Relaxed structures from a DFT study of the reaction O-GeI3* + H → O-GeI2* + HI (ligand's removal by a hydrogen atom; following O-H* + GeI4 → O-GeI3* + HI; the grafted Ge is bonded to one O of the surface) on α-cristobalite SiO2(101) with 4.9 single silanols per nm²

They can include metastable forms, forms that only their symmetry keeps from distorting, and reference structures, such as a clean host or a free molecule. Many lattices were held, and may come from another functional. Learned potentials proposed many of the starting structures, and made any amorphous part.

A slab (1 Ge, 15 H, 2 I, 64 O and 32 Si atoms, net moment 1 μB), relaxed in r2SCAN+rVV10 with the first 40 atoms held:
114
Lattice="12.8567 0 0 -2.0524 12.6918 0 0 0 25" pbc="T T F"
H 7.08 2.814 6
H 3.353 5.987 6
H -0.375 9.16 6
H 8.755 12.333 6
H 1.73 0.184 6.474
H 10.859 3.357 6.474
H 7.132 6.53 6.474
H 3.405 9.703 6.474
O 5.86 1.102 7.332
O 2.133 4.275 7.332
O 11.262 7.448 7.332
O 7.535 10.621 7.332
Si 6.589 2.542 7.355
Si 2.862 5.715 7.355
Si -0.866 8.888 7.355
Si 8.264 12.061 7.355
Si 2.254 0.294 7.843
O 9.266 0.518 7.774
Si 11.383 3.467 7.843
O 5.539 3.691 7.774
Si 7.656 6.64 7.843
O 1.812 6.864 7.774
Si 3.929 9.813 7.843
O 10.942 10.037 7.774
O 0 2.816 7.898
O 9.129 5.989 7.898
O 5.402 9.162 7.898
O 1.675 12.335 7.898
Si 5.232 0.017 8.345
O 2.383 1.84 8.29
Si 1.505 3.19 8.345
O 11.512 5.013 8.29
Si 10.634 6.363 8.345
O 7.785 8.186 8.29
Si 6.907 9.536 8.345
O 4.058 11.358 8.29
O 7.806 2.577 8.414
O 4.078 5.75 8.414
O 0.351 8.923 8.414
O 9.48 12.096 8.414
Si 1.647 8.065 8.847
Si 10.778 11.24 8.846
Si 9.109 1.719 8.853
O 10.409 2.677 8.865
Si 5.378 4.893 8.855
O 6.682 5.847 8.867
O 2.954 9.017 8.87
O -0.771 12.19 8.868
O 5.249 0.624 9.847
O 1.546 3.846 9.814
O 10.652 7.005 9.826
O 6.954 10.158 9.833
O 1.413 7.48 10.335
O 10.556 10.668 10.338
O 8.939 1.14 10.351
O 5.18 4.335 10.361
O 0.147 2.112 11.195
Si 0.886 3.552 11.249
O 5.521 8.479 11.246
Si 4.645 0.376 11.324
O 9.23 5.324 11.25
Si 10.007 6.746 11.28
Si 6.311 9.896 11.286
O 1.807 11.646 11.318
O -0.17 4.719 11.602
O 8.993 7.946 11.646
O 5.295 11.104 11.621
O 3.623 1.573 11.69
Si 9.441 1.346 11.879
Si 5.684 4.525 11.89
Si 1.925 7.629 11.859
Si 11.085 10.851 11.853
O 3.405 7.005 12.012
O -0.309 10.18 12.005
O 10.922 0.74 12.107
O 7.153 3.898 12.093
O 9.544 2.911 12.263
O 5.79 6.084 12.311
Si 4.923 7.448 12.341
O 2.053 9.183 12.298
O -1.605 12.406 12.262
O 5.821 0.384 12.432
Si 12.471 1.098 12.35
O 2.051 3.585 12.367
Si 8.693 4.279 12.375
O 11.188 6.746 12.385
O 7.458 9.893 12.424
Si 1.216 10.56 12.357
Si -0.379 5.847 12.749
O 8.409 0.552 12.83
Si 3.371 2.748 12.779
O 0.913 6.821 12.826
Si 8.809 9.074 12.802
O 10.057 10.1 12.839
Si 5.102 12.222 12.782
O 4.649 3.734 12.852
O -0.155 1.809 13.802
O 8.835 4.946 13.85
O 5.062 8.206 13.779
O 1.354 11.227 13.838
H 0.757 1.799 14.131
O 2.964 2.141 14.232
O -0.712 5.131 14.171
H 9.731 5.063 14.192
O 4.884 11.508 14.22
H -0.443 4.208 14.268
O 8.721 8.426 14.279
H 5.254 10.622 14.313
H 8.166 7.649 14.396
H 4.353 8.084 14.423
H 3.586 1.588 14.722
Ge 1.206 10.805 15.543
I 2.205 8.485 16.039
I 2.408 12.69 16.772

A slab (1 Ge, 15 H, 2 I, 64 O and 32 Si atoms, net moment 1 μB), relaxed in r2SCAN+rVV10 with the first 40 atoms held:
114
Lattice="12.8567 0 0 -2.0524 12.6918 0 0 0 25" pbc="T T F"
H 7.08 2.814 6
H 3.353 5.987 6
H -0.375 9.16 6
H 8.755 12.333 6
H 1.73 0.184 6.474
H 10.859 3.357 6.474
H 7.132 6.53 6.474
H 3.405 9.703 6.474
O 5.86 1.102 7.332
O 2.133 4.275 7.332
O 11.262 7.448 7.332
O 7.535 10.621 7.332
Si 6.589 2.542 7.355
Si 2.862 5.715 7.355
Si -0.866 8.888 7.355
Si 8.264 12.061 7.355
Si 2.254 0.294 7.843
O 9.266 0.518 7.774
Si 11.383 3.467 7.843
O 5.539 3.691 7.774
Si 7.656 6.64 7.843
O 1.812 6.864 7.774
Si 3.929 9.813 7.843
O 10.942 10.037 7.774
O 0 2.816 7.898
O 9.129 5.989 7.898
O 5.402 9.162 7.898
O 1.675 12.335 7.898
Si 5.232 0.017 8.345
O 2.383 1.84 8.29
Si 1.505 3.19 8.345
O 11.512 5.013 8.29
Si 10.634 6.363 8.345
O 7.785 8.186 8.29
Si 6.907 9.536 8.345
O 4.058 11.358 8.29
O 7.806 2.577 8.414
O 4.078 5.75 8.414
O 0.351 8.923 8.414
O 9.48 12.096 8.414
Si 10.779 11.24 8.845
Si 9.108 1.719 8.853
O 10.409 2.675 8.865
Si 5.378 4.894 8.855
O 6.681 5.847 8.866
Si 1.648 8.065 8.851
O 2.953 9.019 8.869
O -0.771 12.191 8.867
O 5.25 0.631 9.844
O 1.544 3.837 9.819
O 10.644 7.004 9.827
O 6.955 10.16 9.829
O 8.932 1.134 10.349
O 1.421 7.494 10.345
O 10.561 10.66 10.334
O 5.182 4.334 10.36
O 0.117 2.13 11.21
Si 4.629 0.38 11.311
Si 0.88 3.558 11.257
O 9.236 5.332 11.273
Si 10.007 6.756 11.288
O 5.483 8.504 11.252
Si 6.301 9.903 11.275
O 1.797 11.647 11.292
O -0.155 4.745 11.604
O 5.289 11.121 11.594
O 3.608 1.575 11.682
O 8.989 7.952 11.656
Si 9.434 1.346 11.876
Si 5.685 4.526 11.89
Si 1.941 7.642 11.869
Si 11.084 10.851 11.85
O 3.419 7.021 12.016
O -0.31 10.183 12.016
O 10.908 0.726 12.108
O 7.153 3.895 12.089
O -1.608 12.412 12.239
O 9.544 2.909 12.253
O 5.792 6.083 12.311
O 2.06 9.199 12.312
Si 1.216 10.573 12.35
O 5.802 0.384 12.429
Si 12.457 1.094 12.351
O 2.042 3.575 12.38
Si 8.692 4.278 12.385
O 11.197 6.768 12.385
Si 4.939 7.452 12.365
O 7.445 9.903 12.412
O 8.391 0.563 12.835
Si 3.369 2.746 12.78
O 4.649 3.727 12.845
Si -0.37 5.87 12.752
O 0.923 6.844 12.84
Si 8.793 9.089 12.802
O 10.048 10.105 12.83
Si 5.093 12.228 12.753
O -0.18 1.783 13.815
O 1.376 11.266 13.817
O 8.824 4.909 13.872
O 5.125 8.081 13.85
H 5.002 9.03 13.982
O 4.931 11.371 14.129
H 0.718 1.726 14.174
O 2.989 2.125 14.236
H 9.715 5.089 14.201
O -0.711 5.153 14.171
H -0.419 4.24 14.285
O 8.688 8.468 14.289
H 7.952 7.875 14.469
H 3.642 1.604 14.719
H 4.586 11.812 14.915
Ge 1.11 10.88 15.518
I -1.341 11.261 16.027
I 2.634 12.612 16.701

A slab (1 Ge, 15 H, 2 I, 64 O and 32 Si atoms, net moment 1 μB), relaxed in r2SCAN+rVV10 with the first 40 atoms held:
114
Lattice="12.8567 0 0 -2.0524 12.6918 0 0 0 25" pbc="T T F"
H 7.08 2.814 6
H 3.353 5.987 6
H -0.375 9.16 6
H 8.755 12.333 6
H 1.73 0.184 6.474
H 10.859 3.357 6.474
H 7.132 6.53 6.474
H 3.405 9.703 6.474
O 5.86 1.102 7.332
O 2.133 4.275 7.332
O 11.262 7.448 7.332
O 7.535 10.621 7.332
Si 6.589 2.542 7.355
Si 2.862 5.715 7.355
Si -0.866 8.888 7.355
Si 8.264 12.061 7.355
Si 2.254 0.294 7.843
O 9.266 0.518 7.774
Si 11.383 3.467 7.843
O 5.539 3.691 7.774
Si 7.656 6.64 7.843
O 1.812 6.864 7.774
Si 3.929 9.813 7.843
O 10.942 10.037 7.774
O 0 2.816 7.898
O 9.129 5.989 7.898
O 5.402 9.162 7.898
O 1.675 12.335 7.898
Si 5.232 0.017 8.345
O 2.383 1.84 8.29
Si 1.505 3.19 8.345
O 11.512 5.013 8.29
Si 10.634 6.363 8.345
O 7.785 8.186 8.29
Si 6.907 9.536 8.345
O 4.058 11.358 8.29
O 7.806 2.577 8.414
O 4.078 5.75 8.414
O 0.351 8.923 8.414
O 9.48 12.096 8.414
Si 9.106 1.72 8.848
Si 5.379 4.893 8.847
Si 10.776 11.239 8.847
O 10.41 2.673 8.866
O 6.68 5.85 8.866
Si 1.649 8.065 8.852
O 2.954 9.019 8.868
O -0.772 12.189 8.869
O 5.26 0.646 9.835
O 1.558 3.815 9.832
O 10.658 7.006 9.825
O 6.932 10.16 9.835
O 8.912 1.133 10.34
O 5.193 4.301 10.337
O 10.539 10.666 10.335
O 1.439 7.495 10.351
Si 4.648 0.362 11.298
O 0.163 2.109 11.253
Si 0.932 3.533 11.288
O 9.287 5.302 11.259
Si 10.04 6.735 11.29
O 5.524 8.492 11.291
Si 6.324 9.899 11.304
O 1.857 11.613 11.261
O -0.105 4.716 11.641
O 3.607 1.537 11.683
O 9.008 7.915 11.672
O 5.31 11.101 11.68
Si 9.471 1.325 11.846
Si 5.739 4.499 11.848
Si -1.743 10.815 11.838
Si 1.968 7.64 11.873
O -0.273 10.151 11.905
O 10.938 0.673 12.006
O 7.203 3.853 12.031
O 3.445 7.007 12.02
O 9.606 2.883 12.241
O 5.861 6.061 12.234
Si 12.471 1.044 12.346
O 2.098 9.194 12.321
Si 1.231 10.558 12.319
O -1.584 12.367 12.272
O 5.824 0.394 12.408
O 2.104 3.548 12.405
Si 8.736 4.242 12.359
O 11.233 6.745 12.381
Si 4.975 7.402 12.36
O 7.505 9.912 12.406
O 8.449 0.553 12.835
Si 3.444 2.716 12.776
O 4.702 3.729 12.821
Si -0.331 5.859 12.768
O 0.957 6.838 12.847
Si 8.832 9.065 12.807
O 10.116 10.046 12.841
Si 5.112 12.269 12.781
O -0.236 1.723 13.823
O 8.83 4.872 13.849
O 1.218 11.259 13.774
O 5.186 7.962 13.871
O 3.283 1.991 14.225
H 9.71 5.068 14.197
O -0.665 5.154 14.196
H -0.399 4.232 14.295
H 4.464 8.426 14.314
O 8.688 8.453 14.296
O 4.806 11.655 14.262
H 0.396 1.307 14.421
H 7.938 7.872 14.459
H 5.511 11.18 14.712
H 3.407 2.523 15.015
Ge 1.943 11.569 15.344
I 2.726 9.275 16.25
I -0.054 12.445 16.733
